Calculated properties

Q: What does rVV10 give for Mo2Br7Cl in Cm?
A: The net moment is 0.20 μB/atom.

Q: What does GGA-PBEsol give for CdI2-type nickel(IV) oxide?
A: The theoretical band gap is 0.93 eV.

Q: What does r2SCAN meta-GGA give for C6H14AuN4O12 in P-1 (remark: doubtful: it includes the strain energy of another functional's geometry)?
A: The energy of formation is -0.78 eV/atom.

Q: What does r2SCAN+D4 give for C2H8ClN5O in P-1?
A: The theoretical band gap is 4.72 eV.

Task: estimate the PET-OMAD-S (machine-learned potential) result for CuTa4W5 in P4/mmm.
Answer: lowest optical phonon at the zone centre (negative if imaginary) 44.01 cm⁻¹

Q: What does rVV10 give for C3H5N9 in P-1 (at 3 GPa) (remark: doubtful)?
A: The hole mass (harmonic mean over directions) is 4.540 m_e.

Task: estimate the r2SCAN meta-GGA result for Sn6S2OTe3 in C2/m.
Answer: volume 26.4 Å³/atom

Task: estimate the GGA-PBEsol result for LaLuAl2O6 in R32.
Answer: energy of formation -3.39 eV/atom

Q: What does HSE06 hybrid DFT give for LuNi2 in Fd-3m (in the unit cell of ScNi2)?
A: The theoretical band gap is 0.00 eV.

Q: What does HSE06 hybrid DFT give for Hf2CAs in P63/mmc ((0001) biaxial strain, ε = -2%)?
A: The density of states within about 0.2 eV of the Fermi level is 0.420 states/eV per atom, the energy relative to the unstrained cell is 13.03 meV/atom and the mean in-plane stress, positive in tension is -6.158 GPa.

Task: estimate the SevenNet-l3i5 (machine-learned potential) result for Mn5FePt2Ni8 in P-1 (-3% biaxial strain in the (001) plane).
Answer: energy relative to the unstrained cell 15.31 meV/atom and mean in-plane stress, positive in tension -6.890 GPa

Task: estimate the r2SCAN+D3(BJ) result for V2Sn3S6Se4 in P3m1 (+3% uniaxial strain along [11-20], other dimensions held) (remark: doubtful: the cells may differ in a second way, such as a distortion that only some of them made, so their differences needn't come from the stated change).
Answer: density of states within about 0.4 eV of the Fermi level 0.261 states/eV per atom

Task: estimate the DFT-LDA result for LiCaBN2 in I-4m2.
Answer: energy of formation -1.32 eV/atom

Q: What does optB88-vdW give for La2CoPtC in P4/mmm?
A: The energy of formation is -0.65 eV/atom.

Task: estimate the r2SCAN meta-GGA result for MoAlOF2 in P4/mmm (in the unit cell of MoInOF2) (remark: doubtful).
Answer: largest spin moment on one atom 0.985 μB

Task: estimate the PET-OMat-S (machine-learned potential) result for Ba2ZnAg3Sn4 in P-4m2.
Answer: volume 27.3 Å³/atom

Task: estimate the MACE-MPA-0 (machine-learned potential) result for ordered In2SSe0.5Te1.5 in Imm2.
Answer: volume 27.5 Å³/atom

Task: estimate the HSE06 hybrid DFT result for Al5P2AsSb2 in Imm2 (at 1.5 GPa).
Answer: volume 23.7 Å³/atom

Task: estimate the SOGGA result for Li3NbS2Se2 in Cmm2.
Answer: theoretical smallest direct gap 2.761 eV

Task: estimate the EAM (force field) result for NiAgCu2 in P2/m.
Answer: volume 13.3 Å³/atom

Task: estimate the r2SCAN meta-GGA result for Ir2Ni4Ga2C in P4/mmm.
Answer: theoretical band gap 0.00 eV

Q: What does HSE06 hybrid DFT give for ordered HfTa0.5Nb0.5Cr4 in P-4m2?
A: The energy of formation is 0.64 eV/atom.

Q: What does HSE06 hybrid DFT give for NiAs-type magnesium telluride in P63/mmc?
A: The mean electron mass is 0.27 m_e.

Q: What does PBEsol+D3 give for MgHg2Zn3Te6 in Pmm2 (at 1 gigapascals)?
A: The volume is 30.1 Å³/atom.